r²SCAN run on tetragonal GaTaY (space group #129) finished: calculated density = 8.628 g cm⁻³, average nearest-neighbour interatomic distance = 2.862 Å, a-axis lattice constant = 4.043 Å, c-axis lattice parameter = 7.996 Å, Ga-site bond length averaged over the 9 nearest neighbours = 2.935 Å